Calculations on SnNa4O3 (Cc) with DFT-PBEsol yield a mean distance from Sn to its 3 nearest neighbours of 2.038 Å.

With rVV10, we obtain for SnGeSe2 (P21/m) a mean distance from Sn to its 3 nearest neighbours of 2.814 Å.

With rVV10, we obtain for SnPbGe2Se4 (Pm) a mean distance from Sn to its 3 nearest neighbours of 2.803 Å and a mean distance from Pb to its 3 nearest neighbours of 2.927 Å.